PET-OMat-S (machine-learned potential) predicts that a neutral aluminum antisite on the gallium site (site 1 of 5) in monoclinic AlGa5N6 [No. 8] (24-atom supercell, referenced to the pure elements) has a formation energy of -1.88 eV.